Calculated properties

HfO$_2$(100) surface (space group P4$_2$/nmc), 3.6 Å thick film by DFT (r2SCAN) => IP 6.37 eV
B$_3$AlN$_4$(11$\bar{2}$0) surface (space group P3m1), 5.4 Å thick film by DFT-LDA => IP 5.81 eV
CrSi$_2$(0001) surface (space group P6$_4$22), 10.5 Å thick film by hybrid DFT (HSE06) => IP 4.23 eV
3R-MoSSe, isolated sheet, thickness of 2 layers by rev-vdW-DF2 (remark: doubtful) => IP 4.49 eV
InSbSTe$_2$ (space group R3m), isolated sheet, 1-layer slab by PBEsol+D3(BJ) (remark: doubtful) => IP 5.53 eV
CsKPtCl3Br3 (space group R3m), (11-20) surface, 15.0 Å film by DFT (PBE) => IP 6.64 eV
SiO$_2$, thin film exposing the (010) face, approximately 9 Å thick by DFT (PBE) => IP 6.61 eV
ordered BiSbSe$_{1.5}$S$_{1.5}$, isolated sheet by DFT-LDA => IP 6.02 eV
ScSbSeTe$_2$ (space group R3m), isolated sheet, 1-layer slab by PBE+D3(BJ) (remark: doubtful) => IP 5.69 eV
C(001) surface (space group Ia$\bar{3}$), 8.9 Å slab, dangling bonds saturated with H by PBE0@PBE => IP 4.40 eV
CdHg$_2$SeTe$_2$(11$\bar{2}$0) surface (space group P3m1), 9.2 Å thick film by DFT-LDA => IP 5.30 eV
ordered Hf$_{0.5}$Zr$_{0.5}$S$_{0.5}$Se$_{1.5}$ (space group Pm), isolated sheet, thickness of 2 layers by DFT-LDA (remark: doubtful) => IP 5.83 eV
NaSnP (space group P63mc), (11-20) surface, 3.9 Å film by DFT (PBEsol) => IP 3.59 eV
ordered InSbTe$_{1.5}$Se$_{1.5}$, isolated sheet by hybrid DFT (HSE06) (remark: doubtful) => IP 5.46 eV
SnSSe, isolated sheet by LAK (remark: doubtful) => IP 6.44 eV
AlAs, thin film exposing the (110) face, approximately 14 Å thick, with Sb on the outermost As sites by DFT (r2SCAN) => IP 4.94 eV
HfSiO$_4$(010) surface (space group Cmmm), 6.5 Å thick film by DFT-LDA => IP 7.64 eV
MgCrO4 (space group I41/amd), (110) surface, 7.0 Å film by DFT (PBEsol) (remark: doubtful) => IP 7.60 eV
diamond cubic Si(111) surface, 18.9 Å slab, dangling bonds saturated with H by AM05 => IP 4.61 eV
ferroelectric orthorhombic ZrO$_2$(100) surface, 10.5 Å thick film by DFT (PBE) => IP 7.30 eV
β-Ga2O3 (space group C2/m), (100) surface, 11.9 Å film by HSE06@PBE => IP 8.39 eV
α-CsCl(110) surface, 11.5 Å thick film by revPBE => IP 5.31 eV; vs experiment: CsCl (Pm-3m): ionisation energy = 7.71 eV (photoelectric threshold)
InSb$_3$Te$_6$ (space group Cm), isolated sheet, thickness of 2 layers by PBE+D3 (remark: doubtful) => IP 4.55 eV
CaZnO$_2$(11$\bar{2}$0) surface (space group R$\bar{3}$m), 4.8 Å thick film by DFT (r2SCAN) => IP 4.03 eV